DFT results

Q: What does DFT (r2SCAN) give for an O atom (bonded to 1 In, 1 Ga and 1 Zn; to 2 In, 1 Ga and 1 Zn without the defect; 2.88 Å from the defect) at an O vacancy holding one H (charge -1; as H on metal; the missing O was bonded to 2 In, 1 Ga and 1 Zn; nearest metals Zn at 1.6 Å, In at 2.0 Å, In at 2.7 Å, Ga at 3.3 Å and Zn at 3.4 Å) in amorphous InGaZnO4 with a low mass density of 5.53 g cm⁻³ (remark: such values missed their lab check; a learned potential made the glass; metals trap two of the electrons, and in HSE06 such forms are almost never as stable as charge +1; includes a lasting rearrangement of the glass; the sign means little, as η is near 1)?
A: The NQCC C_Q for ¹⁷O is 5.65 MHz and the quadrupolar asymmetry parameter η_Q is 0.96.